CuAl2PN4 (space group I-42m, tetragonal) by r2SCAN, from the elastic constants → longitudinal sound velocity v_l (polycrystalline average) 9.42 km/s, polycrystalline transverse sound velocity 5.29 km/s, elastic Debye temperature 806 K